Computed values

- a-SiO2 slab with 4.1 surface OH per nm², reaction O-H* + Hf(MeCp)2Me(OMe) → O-Hf(MeCp)2(OMe)* + CH4 (Hf(MeCp)2Me(OMe) = methoxo(methyl)bis(methylcyclopentadienyl)hafnium) at a full inhibitor layer of (dimethylamino)trimethylsilane (bound by SiMe3(NMe2) + H* → SiC3H9* + C2H7N; 2.8 per nm²), 1.45 nm² supercell, gas pressure 10 Pa: transition-state theory on ωB97M-V//r²SCAN+rVV10 (remark: not checked against measurements; a structure isn't fully relaxed; from a constrained structure, not a true saddle; one patch of a glass that a learned potential made; the slab has a lower form; with estimated vibrations) log10 of the first-order rate constant for reaction of the adsorbed species, in s⁻¹, at 250 °C -20.0
- β-Si3N4(0001) with 6.0 OH and 6.0 NH per nm², carrying the product of O-H* + Ru(tmm)(CO)3 → O-Ru(CO)3(tmm·H)*, reaction Ru(CO)3(tmm·H)* + H2 → RuH(CO)3* + tmm·H2, 1.50 nm² cell, gas at 10 Pa: transition-state theory on HSE06-D3(BJ)//r²SCAN+rVV10 (remark: not checked against measurements; the slab has a lower form; with estimated vibrations) log10 of the first-order rate constant for reaction of the adsorbed species, in s⁻¹, at 250 °C -0.5
- amorphous HfO2 with 6.7 OH per nm², reaction O-[C3H9Si]* + Ru(EtCp)2 → O-Ru(EtCp)* + [C3H9Si]EtCp (Ru(EtCp)2 = bis(ethylcyclopentadienyl)ruthenium) at a full inhibitor layer of (dimethylamino)trimethylsilane (bound by SiMe3(NMe2) + H* → SiC3H9* + C2H7N; 2.5 per nm²), less one molecule per cell,, 1.19 nm² cell, gas at 10 Pa: transition-state theory on rev-vdW-DF2//r²SCAN+rVV10 (remark: not checked against measurements; a higher saddle may lie on the way; an unconfirmed saddle; one patch of a glass that a learned potential made; with estimated vibrations) log10 of the first-order rate constant for reaction of the adsorbed species, in s⁻¹, at 250 °C -27.6